Computed values

Crystal  Symmetry  Theory  Result
HfTaTi2N4  I4/mmm, no. 139  DFT-HSE06  calculated band-gap energy 0.0 eV
Cd2HgZnS4  P3m1, no. 156  AM05  hole effective mass (harmonic mean over directions) 0.296 m₀; isotropic shear modulus μ (Hill approximation) 18.99 GPa; Young's modulus E in the Hill approximation 51.47 GPa; C11 83.37 GPa; C12 47.50 GPa